Simulation summary

the TaOsSb (110) surface in F-43m (13.1 Å film) was studied in HSE06, where its computed E_gap equals 0.32 eV.

Within optB88-vdW, Mg2Al2S2Se3 in P-3m1 is found to have a computed E_gap of 1.53 eV.

Within HISS, the Ge6SiC (11-20) surface in R3m (3.8 Å film) is found to have a computed E_gap of 1.17 eV.

the indium(III) oxide (010) surface in Pbcn (11.1 Å film) was studied in r2SCAN, where its computed E_gap equals 0.70 eV. In the lab, bulk In2O3 (bixbyite) shows a band gap of 2.7 eV (approximate, at zone centre, ARPES).

Within HSE12, the Cs2TlAs (010) surface in Amm2 (11.2 Å film) is found to have a computed E_gap of 0.70 eV.

Y6Zn3Si2Ge in C2/m was studied in r2SCAN, where its computed E_gap equals 0.00 eV.

the RhAsTe (001) surface in P213 (15.4 Å film) was studied in HSEsol, where its computed E_gap equals 0.57 eV.

Within r2SCAN, the In2GaTe3 (100) surface in I4/mmm (6.4 Å film) is found to have a computed E_gap of 0.00 eV.

Within PBEsol, thallium(I) arsenate in P63 is found to have a computed E_gap of 2.38 eV.

the KInH (11-20) surface in R-3m (7.6 Å film) was studied in PBEsol, where its computed E_gap equals 0.00 eV.

USiS in P4/nmm was studied in PBEsol, where its computed E_gap equals 0.00 eV.

The (010) surface of SrYCuS3 in P21/m (3.9 Å film) was studied in HSE06, where its computed E_gap equals 3.04 eV.

Within r2SCAN, a (100) film of Ti2In5 (about 10 Å thick, with Ga for the outermost In) is found to have a computed E_gap of 0.00 eV.

Within LDA, Mo2P3As in Cm is found to have a computed E_gap of 0.00 eV.

Ge3Si in P21/m was studied in sX-LDA, where its computed E_gap equals 0.21 eV.

Within r2SCAN, Y3GeTe2 in P-3m1 is found to have a computed E_gap of 0.00 eV.